- CuInSiTe4 in I-4: GGA-PBEsol lowest ω_opt(Γ) (< 0 if imaginary) 51.12 1/cm
- Ba7Y3S2 in Cmmm: GGA-PBEsol lowest ω_opt(Γ) (< 0 if imaginary) 31.46 1/cm
- CdV2O4 in Cmcm: PET-OMat-S (machine-learned potential) (remark: not the ground state; doubtful: it relaxed to a cell whose proportions differ from the given one's by over 8%) lowest ω_opt(Γ) (< 0 if imaginary) -178.8 1/cm
- MgCo2Pd9 in I4/mmm: EAM (force field) lowest ω_opt(Γ) (< 0 if imaginary) 69.04 1/cm
- ordered Ba0.5Sr0.5Al2Te2Se2 in C222: MACE-MPA-0 (machine-learned potential) lowest ω_opt(Γ) (< 0 if imaginary) 14.65 1/cm
- KrF3 in P21/c, at p = 1 GPa: r2SCAN+D3(BJ) lowest ω_opt(Γ) (< 0 if imaginary) 39.24 1/cm
- V4MnRu in P4/mmm: MACE-MPA-0 (machine-learned potential) lowest ω_opt(Γ) (< 0 if imaginary) 122.7 1/cm
- TiNi6Ge6 in P6/mmm: GGA-PBEsol lowest ω_opt(Γ) (< 0 if imaginary) -44.57 1/cm
- HgSnSTe in I-4m2: PET-OMat-S (machine-learned potential) lowest ω_opt(Γ) (< 0 if imaginary) -112.8 1/cm
- Pb2Cd3SnTe6 in P3m1: PET-OMAD-S (machine-learned potential) lowest ω_opt(Γ) (< 0 if imaginary) 24.55 1/cm
- ScTi2As in Cmcm: GGA-PBEsol lowest ω_opt(Γ) (< 0 if imaginary) 119.9 1/cm
- ordered Si0.5Ge0.5 in P-6m2, ε_biax = +1.5% in the (10-10) plane, all other strains zero: HSE06 lowest ω_opt(Γ) (< 0 if imaginary) 67.66 1/cm
- Cs2WO3 in P-62c: GGA-PBEsol lowest ω_opt(Γ) (< 0 if imaginary) 34.35 1/cm, average electronic part of the relative permittivity 3.184, zero-frequency electronic refractive index (directional average) 1.784, birefringence Δn (ne − no) 0.180
- HfFeBC in P4/nmm: GGA-PBEsol (remark: not the ground state) lowest ω_opt(Γ) (< 0 if imaginary) 114.5 1/cm
- Na2LiFeH6 in Fm-3m: PET-OMat-S (machine-learned potential) lowest ω_opt(Γ) (< 0 if imaginary) 155.8 1/cm
- SnReF6 in R-3: SevenNet-l3i5 (machine-learned potential) lowest ω_opt(Γ) (< 0 if imaginary) 49.29 1/cm